DFT results

At the HSE06 on r2SCAN geometries level, an O atom (bonded to 1 In, 1 Ga and 2 Zn; 2.74 Å from the defect) at interstitial H (charge -1; as H on metal; nearest metals Ga at 1.6 Å, In at 2.1 Å, Zn at 2.6 Å, Zn at 3.2 Å and Zn at 3.3 Å) in amorphous InGaZnO4 quenched at 3 K/ps (remark: such values missed their lab check; a learned potential made the glass; usually not the lowest form at this charge; includes a lasting rearrangement of the glass) shows a quadrupole coupling C_Q of ¹⁷O of -2.10 MHz.